AgBi2SbTe4 in P2/m
functional: r2SCAN+rVV10
width of hyperbolic range: 0.00 eV
mean interband ε2 from 800 to 2500 nm: 30

CaLaIrGa in Amm2
functional: r2SCAN
width of hyperbolic range: 0.00 eV
mean interband ε2 from 800 to 2500 nm: 37

Mg2Pd2Sn in P4/mbm
functional: r2SCAN
width of hyperbolic range: 0.00 eV
mean interband ε2 from 800 to 2500 nm: 51

Sr2PtGa4Sn2 in I4/mmm
functional: r2SCAN
width of hyperbolic range: 0.00 eV
mean interband ε2 from 800 to 2500 nm: 38

La2Pd4CuGe3 in P-4m2
functional: r2SCAN
width of hyperbolic range: 0.00 eV
mean interband ε2 from 800 to 2500 nm: 31

ZrNb5 in Cmmm
functional: r2SCAN
width of hyperbolic range: 0.00 eV
mean interband ε2 from 800 to 2500 nm: 43

ScHfN2 in R-3m
functional: r2SCAN
width of hyperbolic range: 0.00 eV
mean interband ε2 from 800 to 2500 nm: 0.87

La4Au in I4/mmm
functional: r2SCAN
width of hyperbolic range: 0.00 eV
mean interband ε2 from 800 to 2500 nm: 37